| Crystal | Case | Functional | Remark | Result |
|---|---|---|---|---|
| amorphous Ga-Zn mixed oxide with a molar Ga-to-Zn ratio of 2:1 | O atom (bonded to 1 Ga and 2 Zn; 3.09 Å from the defect) at interstitial H (charge -1; as a hydroxyl; nearest metals Ga at 2.4 Å, Ga at 2.4 Å, Ga at 2.6 Å, Ga at 2.9 Å and Ga at 3.0 Å) | HSE06 on r2SCAN geometries | such values missed their lab check; a learned potential made the glass; metals trap two of the electrons; includes a lasting rearrangement of the glass | C_Q (e²qQ/h) of ¹⁷O 5.32 MHz |
| an O vacancy near the interface of HfSiO4 on Si(001) | 4.0 Å into the amorphous HfSiO4 from interface 1, the upper (001) face of Si against HfSiO4, at a site bonded to 2 Hf + 1 Si, Fermi level at the VBM of Si, against O2 molecules | HSE06 hybrid DFT | one site in one model; includes a wider rearrangement of the stack; a nearby site is lower; a lower state of another sort isn't counted; the defect moves or rebonds away from this site; not converged with the cell's size; a lower structure may be missing; not checked against measurements | defect formation energy E_f for q = +2 4.31 eV |